First-principles data

When a silicon dopant on an arsenic site (Si_As) (next to 4 In) in trigonal GaIn2As2Sb in P3m1 (1 in 8) is calculated with GGA-PBE, the density of states within about 0.4 eV of the Fermi level is 0.151 states/eV per atom. We ran GGA-PBE on a neutral missing iridium atom (v_Ir) in tetragonal IrRu in P4/mmm (32-atom cell) and found that its density of states within about 0.4 eV of the Fermi level is 1.059 states/eV per atom. When Ba substituting for Th in ThRu2 in I41/amd (under +1% of biaxial strain in the (001) plane, 12.5% Ba) is calculated with GGA-PBEsol (remark: doubtful: the average over energy may be far from the value at the Fermi level itself, and can even change the other way), the density of states within about 0.4 eV of the Fermi level is 1.143 states/eV per atom. When a lead dopant on an indium site (Pb_In) (site 3 of 3) in tetragonal In8CoLa2 in P4/mmm (6.25% Pb) is calculated with r²SCAN, the density of states within about 0.4 eV of the Fermi level is 0.470 states/eV per atom. When a bismuth dopant on a silicon site (Bi_Si) in hexagonal Co4YSi in P-6m2 (25% Bi) is calculated with GGA-PBEsol, the density of states within about 0.4 eV of the Fermi level is 1.192 states/eV per atom, the spin polarisation near the Fermi level is -54.24 %, the net spin moment of the cell is 15.88 μB and the largest spin moment on one atom is 1.491 μB. When cubic NbC in F-43m is calculated with GGA-PBEsol, the density of states within about 0.4 eV of the Fermi level is 0.495 states/eV per atom. When cubic MoO3 in Pm-3m is calculated with r²SCAN, the density of states within about 0.4 eV of the Fermi level is 0.136 states/eV per atom. When As substituting for Se (site 4 of 4) in TaWSe4 in P-3m1 (1 in 24) is calculated with r2SCAN+rVV10, the density of states within about 0.4 eV of the Fermi level is 0.348 states/eV per atom. When a nitrogen dopant on an oxygen site (N_O) (next to 2 Ta) in tetragonal TaZrPb2O6 in P4/mmm (4.17% N) is calculated with r²SCAN, the density of states within about 0.4 eV of the Fermi level is 0.346 states/eV per atom. When neutral antisite germanium on the palladium sublattice (Ge_Pd) (site 5 of 5) in triclinic Pd5PtGeSi2 in P1 (27-atom cell) is calculated with WC, the density of states within about 0.4 eV of the Fermi level is 0.253 states/eV per atom. We ran GGA-PBEsol on Ge substituting for Sb in La2Sb in I4/mmm (under +1.6% of biaxial strain in the (001) plane, 10% Ge) and found that its density of states within about 0.4 eV of the Fermi level is 1.192 states/eV per atom. We ran r²SCAN on orthorhombic ordered Ta0.25Nb0.75C in Pmm2 and found that its density of states within about 0.4 eV of the Fermi level is 0.223 states/eV per atom.